formula, symmetry, system, method, remark, dNN(Pt–N) at q = 0 [Å], "off-center distance of the Pt dopant, charge state 0 [Å]", dNN(Pt–N) at q = -1 [Å], "off-center distance of the Pt dopant, charge state -1 [Å]"
Al7BN8, "Cm, #8", "Pt at the B position, an ordered alloy", DFT (r2SCAN), this charge state isn't settled, 2.10, 0.35, 2.11, 0.40